Ge9Si7 (Pm), -2.4% biaxial strain in the (100) plane / DFT (PBEsol) (remark: doubtful) / strain energy Es: 14.35 meV atom⁻¹
CoIr2NiAl4 (I4mm) / DFT (PBEsol) / mean atomic volume: 12.6 Å³/atom